DFT results

| compound | case | method | result |
|---|---|---|---|
| SiO2(101) surface (α-cristobalite) bearing 4.9 OH/nm² as single silanols | reaction O-TaCl4* + BEt3 → O-TaEtCl3* + BEt2Cl (ligand swap with a co-reactant; following O-H* + TaCl5 → O-TaCl4* + HCl; the grafted Ta is bonded to one O and one OH of the surface), periodic surface cell, 1.63 nm² | r2SCAN+rVV10 | zero-point energy correction to the activation energy from the adsorbed state -0.07 eV; ZPE(TS) − ZPE(separated reactants) -0.07 eV; ZPE contribution to the adsorption energy of the precursor state before reaction 0.00 eV; change in the reaction energy on including ZPE, for separated reactants going to separated products -0.06 eV |
| H-terminated Si(001)-(2×1) | reaction H* + H* → H2(g) (recombinative desorption; both atoms leave one Si atom) with both atoms from the first of two neighbouring top atoms that aren't dimerised (SiH-H and GeH-H), periodic surface cell, 2.36 nm² | r2SCAN+rVV10 | zero-point energy correction to the activation energy -0.11 eV; ΔE_ZPE of the reaction, with the products at infinite separation -0.15 eV |